Calculated properties

With r²SCAN, we obtain for Ag incorporated on the Zn sublattice (AgZn) in ZnAl2GeN4 in No. 121 (1 out of 5) an a of 4.506 Å, a lattice parameter c of 8.672 Å, a mean dopant-site bond length (CN = 4) of 2.190 Å and an atomic volume change ΔΩ/Ω_0 of 1.361 %.